wurtzite AlN (P6₃mc), complex of interstitial hydrogen and aluminum-site lithium (Hᵢ–Li_Al), charge +1, spin 1, about Cs symmetry, nucleus: Al with 4 N at 1.86 to 1.94 Å and 1 Li at 2.54 Å, 1.94 Å from the atom with the most spin, mean of 2 alike / HSE06 (remark: the ground state is unsure; the isotropic part lacks core polarization) / isotropic component of the aluminum-27 hyperfine interaction -12.0 MHz / ²⁷Al anisotropic hyperfine constant b (A∥ = a + 2b) 0.96 MHz